Calculated properties

| formula | system | method | remark | result |
|---|---|---|---|---|
| α-cristobalite SiO<sub>2</sub>(101) slab bearing 4.9 single silanols (≡Si-OH) per square nanometer of surface | band of the O-H stretch of weakly hydrogen-bonded OH bonded to Hf and Si (one mode per cell) at the reacting site after the step O-HfBr3* + H2S → O-HfBr2(SH)* + HBr (earlier: HfBr4 binds at O-H and loses Br as HBr), 1.6 nm² supercell | rev-vdW-DF2 | the product may have lower forms | average length of the stretching bonds 0.987 Å |
| near-interface Si vacancy bearing 3 H atoms in the Si<sub>3</sub>N<sub>4</sub>/Si(001) stack | 3.8 Å from interface 1 on the Si side | hybrid DFT (HSE06) | one site in one model; includes a wider rearrangement of the stack; not checked against measurements | energy released on binding 3 free H atoms, E<sub>F</sub> = E<sub>VBM</sub> of Si 8.88 eV |